Simulation summary

cubic Ba2BiAlO6 (space group Fm-3m) was studied in r2SCAN+rVV10, where its average volume per atom equals 13 A^3/atom.